DFT results

trigonal MoVS2Te2 (space group P3m1, trigonal) | PBE+D3(BJ) | average volume per atom 20 A^3/atom
In3AlAs4 (space group Cm), Cm order with 46% unlike pairs | PBE | average volume per atom 28 A^3/atom